First-principles data

TlCrP2S7 (C2) by DFT-r2SCAN -> enthalpy of formation -0.54 eV atom⁻¹
Ru5Ti2GeB2 (#127) by DFT-r2SCAN -> enthalpy of formation -0.65 eV atom⁻¹
La2O5Se (#7) by DFT-r2SCAN -> ⟨q_Bader⟩(La) 2.15 e, ⟨q_Bader⟩(Se) 2.03 e, ⟨q_Bader⟩(O) -1.27 e
Rh3RuLa2Sb4 (#115) by DFT-r2SCAN -> Bader volume averaged over La sites 22.3 Å3, Bader volume averaged over Ru sites 20.9 Å3, Bader volume averaged over Rh sites 21.0 Å3, Bader volume averaged over Sb sites 22.1 Å3
InS (P63/mmc) by r2SCAN+rVV10 -> ab-plane effective electron mass 0.20 m_0, conduction-band effective mass along c 0.16 m_0 [experimental value: InS (orthorhombic, Pnnm): electron mass 0.4 m_e]
Cu2Sb-type manganese aluminum germanide (#129) by DFT-r2SCAN -> ⟨q_Bader⟩(Mn) -0.03 e, ⟨q_Bader⟩(Al) 1.53 e, ⟨q_Bader⟩(Ge) -1.50 e
PuBaO4 (#57) by DFT-r2SCAN -> E_above_hull 0.0 meV/atom, cohesive energy 5.80 eV atom⁻¹, D_calc 7.78 g/cm3, DFT+SOC formation energy -3.100 eV atom⁻¹
InRh2Y5 (#140) by DFT-r2SCAN -> In 5p orbital occupancy per atom 2.7, band center ε_5p − EF of occupied In states -1.63 eV
C4H4N2OS (#14) by r2SCAN+rVV10 -> C 2p orbital occupancy per atom 2.3, band center ε_2p − E_VBM of occupied C states -5.67 eV, H 1s orbital occupancy per atom 0.5, band center ε_1s − E_VBM of occupied H states -6.90 eV, O 2p orbital occupancy per atom 4.6, band center ε_2p − E_VBM of occupied O states -3.59 eV
Sn2Au6Sb (#12) by DFT-r2SCAN -> absorptive part of the interband relative permittivity at 0.5 eV 116, absorptive part of the interband relative permittivity at 0.75 eV 83, absorptive part of the interband relative permittivity at 1 eV 56, absorptive part of the interband relative permittivity at 1.25 eV 41, absorptive part of the interband relative permittivity at 1.5 eV 32, absorptive part of the interband relative permittivity at 2 eV 23
Ca3Ni4Cu2 (C2/m) by DFT-r2SCAN -> partial DOS of Ca 3d states at EF per eV and Ca atom 0.17, partial DOS of Ni 3d states at EF per eV and Ni atom 0.61, partial DOS of Cu 3d states at EF per eV and Cu atom 0.13
K2YNpSe4 (P2/m) by r2SCAN+rVV10 -> enthalpy of formation -1.93 eV atom⁻¹